[r2SCAN meta-GGA] NiIrF6 in P-31c, (10-10) surface plane, NiF4-terminated, with Ir2F4 beneath: surface energy = 0.58 J/m²
[r2SCAN meta-GGA] L12 ScIr3 in Pm-3m, (100) surface, ending in half a plane of Ir over ScIr: surface energy = 2.65 J/m²
[r2SCAN+rVV10] Mg2Ga2SeS4 in P-3m1, (0001) surface plane, S-terminated, with Ga beneath: surface energy = 0.13 J/m²
[r2SCAN meta-GGA] low-temperature Co3Sn2, (101) surface plane, Sn-terminated, with Co2Sn beneath: surface energy = 1.23 J/m²
[r2SCAN meta-GGA] BaBe(PO4)F in Cc, (010) surface, ending in O over O: surface energy = 0.67 J/m²
[r2SCAN+rVV10] Cu2HgSnTe2S2 in C2, (001) surface plane, terminated by half a layer of Hg, with Te beneath: surface energy = 0.49 J/m²
[r2SCAN meta-GGA] Co2Pt3 in I4/mmm, (001) surface plane, Pt-terminated, with Co beneath: surface energy = 1.64 J/m²
[r2SCAN meta-GGA] BaPt2Si2 in C2/c, (110) surface, ending in Ba over Si: surface energy = 0.95 J/m²